{"compound": "clean TiN(100)", "system": "reaction HBpin → C6H12BO2* + H* (by C-H scission, with the H going to the surface's N; HBpin = pinacolborane), 1.16 nm² cell", "method": "r2SCAN+rVV10", "net Bader charge of the reacting Ti atom at the TS [e]": 1.87, "net Bader charge of the reacting N atom at the TS [e]": -1.73, "net Bader charge of the reacting C atom at the TS [e]": -0.36, "net Bader charge of the reacting H atom at the TS [e]": 0.34}